We ran rVV10 on rhombohedral Na$_{2}$TeI$_{6}$ [R$\bar{3}$, No. 148] and found that its volume is 38.3 Å³ per atom.
When monoclinic Sn$_{2}$CaRb$_{2}$Se$_{4}$ [C2/m, No. 12] is calculated with r2SCAN, the volume is 32.2 Å³ per atom.
We ran r2SCAN on RbKSe5 [Cm] and found that its volume is 30.5 Å³ per atom.
We ran PBEsol on BeCd3TeSe3 [R3m] and found that its volume is 26.3 Å³ per atom.
When AgCuAuI4 [C2] is calculated with PBEsol, the volume is 31.4 Å³ per atom.
We ran HSE06 on triclinic AgCu$_{3}$Si$_{2}$S$_{2}$Se$_{4}$ [P1, No. 1] and found that its volume is 20.7 Å³ per atom.
When rhombohedral In$_{4}$PAs$_{3}$ [R$\bar{3}$m, No. 166] is calculated with MACE-MPA-0 (machine-learned potential), the volume is 22.8 Å³ per atom.
We ran PBEsol on orthorhombic Ac$_{2}$CsF$_{7}$ [Cmmm, No. 65] and found that its volume is 22.9 Å³ per atom.
When monoclinic Al$_{3}$Pt$_{2}$Sr$_{2}$ [C2/m, No. 12] is calculated with MACE-MPA-0 (machine-learned potential), the volume is 22.5 Å³ per atom.
When Ca3Zn2Ga [P4/mmm] is calculated with PET-OMat-S (machine-learned potential), the volume is 25.0 Å³ per atom.
We ran PBEsol on monoclinic Li$_{3}$K$_{2}$Br$_{5}$ [C2/m, No. 12] and found that its volume is 26.4 Å³ per atom.
We ran HSE06 on Sc4AsPSb2 [P4/mmm] and found that its volume is 22.5 Å³ per atom.
When Ba2Sb2O7 [Cmcm] is calculated with PBEsol, the volume is 15.0 Å³ per atom.
We ran SevenNet-0 (machine-learned potential) on tetragonal PdRh$_{2}$Si$_{2}$ [P4/mbm, No. 127] and found that its volume is 13.8 Å³ per atom.
We ran PBEsol on orthorhombic Al$_{4}$Ni$_{2}$Ru$_{3}$Nb [Amm2, No. 38] and found that its volume is 13.2 Å³ per atom.
We ran PBEsol on PtPdSi4 [R-3m] and found that its volume is 15.9 Å³ per atom.